DFT results

compound  space group  system  method  vacuum work function [eV]
rhombohedral Y<sub>4</sub>PtZn<sub>2</sub>Al (11-20) surface  R-3m, no. 166  9.9 Å thick  PBEsol  3.42
tetragonal ZrTa<sub>2</sub>Al<sub>4</sub> (101) surface  I4/mmm, no. 139  12.6 Å thick  HSE06  4.55